compound; case; functional; remark; result
SiO₂ film on (11̄00)-oriented 4H-SiC; "C atom (bonded to 3 Si at 1.79 Å; 0.0 Å from the defect's centre; 1.2 Å into the 4H-SiC from the interface) at a C dangling bond (backed by three Si) (charge -1; 1.2 Å into the 4H-SiC from the interface) in a stack"; r2SCAN ΔSCF on HSE06 geometries; "atoms' shifts narrowly missed their lab check; one small model of the interface"; C 1s core-level shift relative to the mean binding energy inside defect-free 4H-SiC -2.12 eV
a-SiO₂ (4.1 OH/nm²); "Mo(CO)6 adsorbed on a full inhibitor layer of 2,2,6,6-tetramethyl-3,5-heptanedione (enol) (bound by Hthd + OH* → C11H19O2* + H2O; 1.4 per nm²), 1.45 nm² cell"; transition-state theory on HSE06-D3(BJ)//r2SCAN+rVV10; "not checked against measurements; one patch of a glass that a learned potential made; the reference layer relaxed to a lower form; the slab has a lower form; with estimated vibrations"; "activation energy for molecular desorption from the Arrhenius equation at 250 °C 0.48 eV; log10 of the rate coefficient for molecular desorption in s⁻¹ at 150 °C 10.7; log10 of the rate coefficient for molecular desorption in s⁻¹ at 250 °C 11.8; log10 of the rate coefficient for molecular desorption in s⁻¹ at 350 °C 12.5"
aluminum in place of an tantalum atom in amorphous Ta₅₀N₃₂O₁₈; mean over sites; r²SCAN; "not checked against measurements; a learned potential made the glass"; substitutional defect formation energy (bulk Al and bulk Ta reservoirs) 0.18 eV
EtOH adsorbed on amorphous HfO2 with 6.7 F per nm²; coverage 0.84 per nm², intact; RPBE-D3//r2SCAN+rVV10; "not checked against measurements; one small patch, and a learned potential made the glass; the surface is metastable, as it has a lower form; a bond of the surface opens"; adsorption energy, negative when adsorption is favourable -1.31 eV
atomic Br adsorbed on Hf/N-terminated HfN(100); -; detailed balance with unit sticking on r2SCAN+rVV10//rev-vdW-DF2; "the same calculation in rev-vdW-DF2 missed its lab check on binding energies; the program warned about an electronic state"; "common logarithm of the desorption rate coefficient k_des in s⁻¹ at 200 °C -34.9; common logarithm of the desorption rate coefficient k_des in s⁻¹ at 300 °C -26.4; common logarithm of the desorption rate coefficient k_des in s⁻¹ at 400 °C -20.4"
ReO₂F₂⁻(g) → ReO₂F(g) + F⁻(g); -; ωB97M-V//ωB97X-D3(BJ); not checked against measurements; energy of dissociation at 0 K 3.59 eV
the aqueous cleavage of the Ge-Ge bond of GeH(GeH3)(SiH3)-GeH3 (a cluster model of SiGe) by OH⁻; 3 further explicit waters, etchant at 1 mol/L, direct path with no adduct; ωB97M-V/C-PCM//B3LYP-D4; "this method missed its lab check; ωB97M-V's barriers for Ge and SiGe are far above those from measured etch rates"; "Gibbs free energy barrier at 25 °C (largest rise from the reactants or any preceding minimum) 107.1 kJ/mol; log10 of the Eyring rate constant per bond (s⁻¹) at 25 °C and 1 M etchant -6.0"
Al(CH3CH(CH2)CH3)2(N(CH3)2) adsorbed on Al-terminated γ-TiAl(110); -; rev-vdW-DF2; -; "ZPE change on adsorption 0.02 eV; Bader net charge Q_ads -0.61 e; ΔΦ upon adsorption (1 adsorbate per 1.83 nm²) -0.26 eV; maximum harmonic vibrational wavenumber of the adsorbate 3003 cm^-1"
neutral In atom interacting with a neutral I atom in vacuum; lowest electronic state found, relative to the separate atoms; scalar-relativistic MP2; not checked against measurements; "energy relative to the separated atoms at R = 0.8 Å 746.7 eV; energy relative to the separated atoms at R = 0.9 Å 475.9 eV; energy relative to the separated atoms at R = 1 Å 301.2 eV; energy relative to the separated atoms at R = 1.1 Å 191.8 eV; energy relative to the separated atoms at R = 1.2 Å 123.8 eV; energy relative to the separated atoms at R = 1.3 Å 81.05 eV"
gaseous TeOCl2; name: dichlorooxotellurium; CCSD(T)//ωB97X-D3(BJ); -; adiabatic electron affinity 2.62 eV
unsupported (110) slab of rutile GeO₂ (space group P42/mnm) containing 6 cation layers; bare; r2SCAN+rVV10; "the same calculation in HSE06 missed its lab check; the k-mesh can miss a band edge"; IP (bulk VBM, average of both sides) 8.48 eV
bare (111)-oriented rhodium surface; intact adsorbed benzene, coverage 1.01 per nm²; r2SCAN on r2SCAN+rVV10 geometries; -; Φ_(surface+adsorbate) 4.13 eV